WC predicts that LiCu2TaSeS3 (Cm) (remark: doubtful) has an orientationally averaged effective hole mass (harmonic average) of 0.823 m_0.
r2SCAN+rVV10 gives PbBi2Te3Se (Pm) (remark: doubtful) an orientationally averaged effective hole mass (harmonic average) of 0.264 m_0.
mBEEF predicts that Y4TeSSe4 (Cm) has an orientationally averaged effective hole mass (harmonic average) of 0.764 m_0 and an alloy formation enthalpy from the C2/m parent compounds Y2SSe2 and Y2TeSe2 of -0.615 meV atom⁻¹.
r2SCAN+rVV10 predicts that WO2Cl2 (Cc) (remark: doubtful) has an orientationally averaged effective hole mass (harmonic average) of 2.302 m_0.